Computed values

Formula; Symmetry; Case; Theory; Remark; Result
amorphous InGaZnO4 surface model (OH coverage = 6.9 nm⁻²); -; band of the symmetric C-H stretch of CH3 bonded to Ga (2 modes per cell) at the reacting site before the step O-GaMe2* + H2O → O-GaMe(OH)* + CH4 (earlier: GaMe3 binds at O-H and loses Me as CH4), 1.2 nm² cell; DFT-PBEsol; "not checked against measurements; one small patch, and a learned potential made the glass; noisy force constants"; integrated IR absorption intensity per cell, polarised along the surface normal 2.8 km/mol
gaseous SiOF; -; name: fluorooxosilicon; binary-encounter-Bethe (BEB) theory on G0W0 levels//ωB97X-D3(BJ); not checked against measurements; electron energy at the peak of the ionisation cross section 90 eV
trigonal ditungsten carbide; P-31m, No. 162; solute Pd atoms, rich limits set by the pure elements or spontaneous vacancies, ignoring other compounds; DFT-r2SCAN; not checked against measurements; "equilibrium interstitial diffusion activation energy Q in the W-rich limit, measured from its lowest-energy site 4.84 eV; equilibrium interstitial diffusion activation energy Q in the C-rich limit, measured from its lowest-energy site 4.88 eV"
cubic ordered ZnSe0.25S0.75; P-43m, No. 215; C_Se, an ordered alloy, with the pure elements as reservoirs; rev-vdW-DF2 with HSE06 band edges; not checked against measurements; "formation energy ΔEf with the Fermi level at the center of the bandgap 4.98 eV; most stable charge state with the Fermi level at midgap -1 e"
C diffusion along the coincidence interface of Cu(111) with Mo(110); -; matched at 10:8 surface cells, rotated by 5.3°, Mo strained by 0.3% and -1.7%; DFT-r2SCAN; "this method missed its lab check; an idealized interface"; "C interstitial migration barrier along [-101] 1.13 eV; C interstitial migration barrier along [1-21] 1.44 eV"
HfZrO4; Pc; Ga on Hf's site next to Ti on Hf's site, polar orthorhombic phase, Hf and Zr in alternate (001) planes, charge -1, atom: Ti with 7 O at 1.80 to 2.46 Å, part of the defect; PBEsol ΔSCF on r²SCAN geometries; such values missed their lab check, which had only other elements; Ti 2p core-level binding energy shift relative to substitutional Ti on the Hf site in charge state 0 -0.36 eV
Si27C18O45H54 model of porous organosilicate glass (SiCOH) with two methyls for every three silicon atoms; -; one NO molecule, at one cell's lowest site, centred 2.82 Å from the nearest atom of the undisturbed glass, closest contact N to H 2.67 Å, at rest; r²SCAN+rVV10; "the glass is a bond-switching model; the search can miss sites where the gas takes an electron or reacts"; "QTAIM charge of the molecule -0.01 e; fraction of the free-molecule spin retained on the molecule 0.99; bond length r of the molecule 1.166 Å; maximum atomic displacement of the glass 0.10 Å; ΔE_strain of the amorphous host 0.00 eV"
pristine (001) facet of C54-type TiSi2; -; "surface Ti atom (bonded to H and 7 Si, and to Si of the adsorbate; level with the adsorbate-free surface's top heavy atom) beside intact adsorbed SiH2(NHtBu)2, coverage 0.64 per nm²"; PBEsol ΔSCF on r²SCAN+rVV10 geometries; "its lab check passed, but had no case like this; the thin slab distorts; the surface is metastable, as it has a lower form; its calibration, in a metal, may not carry over; at best metastable, as a reacted form is lower"; EB(Ti 2p3/2) (EF = 0, calibrated to one experimental line) 453.81 eV
cadmium telluride; -; (F_Te + V_Cd) complex, charge +1, Cs symmetry, local vibrational mode: the 2nd highest of 2 found about its light atoms; DFT-r2SCAN; the structure may be metastable in r2SCAN; "mode kinetic energy fraction on the defect F 0.66; fraction of the mode's kinetic energy on a Cd atom 2.19 Å from the defect's F atom (larger fraction of 2 such atoms) 0.17; squared amplitude of the normalised mass-weighted eigenvector on a Cd atom 2.19 Å from the defect F, smaller of 2 such values 0.17; tilt of the defect F atom's oscillation direction away from ⟨100⟩ 2 degrees"
theta-alumina; -; (Mg_Al + N_O) complex, in its lowest form at each charge; DD-r²SCAN; not checked against measurements; "P_min (q = 0), lowest principal value of the elastic dipole tensor Pij (P > 0 for expansion) -5.2 eV; middle principal value of the elastic dipole tensor Pij at q = 0 (positive = expands the crystal) 14.4 eV; P1 in the 0 charge state (elastic dipole principal values ordered P1 ≥ P2 ≥ P3, positive for dilatation of the crystal) 18.5 eV"
(2×1)-reconstructed bare diamond(100) surface with unbuckled dimers; -; "Cl atom (in Cl3Si; bonded to Si; one of 3 alike) of reacted SiCl4 (split into Cl3Si (on C) and Cl (on C)), coverage 0.99 per nm²"; PBEsol ΔSCF on r²SCAN+rVV10 geometries; "its lab check passed, but had no case like this; other products may be lower"; Cl 2p3/2 binding energy (referenced to the vacuum level of the adsorbate-free surface, calibrated to one measured line) 205.25 eV
otherwise bare Si(001)-2×1 with one C atom in the nearest like top site that isn't bonded to the site; -; "reaction SiH3* → SiH2* + H* (decomposition of an adsorbed fragment; the group's H moves to a surface Si atom that is three or more bonds from its site) at the two atoms of one dimer (Si-SiH3 and Si-H), 2.36 nm² cell"; transition-state theory on rev-vdW-DF2//r²SCAN+rVV10; "r2SCAN+rVV10 missed its lab check on barriers; a bare dimer is flat rather than buckled in some state; a lower path may exist; a spin crossing wasn't calculated; a structure isn't fully relaxed; its electronic state is in doubt"; "lg(k/s⁻¹) at 400 °C 5.4; lg(k/s⁻¹) at 600 °C 7.1; lg(k/s⁻¹) at 800 °C 8.2; lg(k/s⁻¹) at 1000 °C 8.9"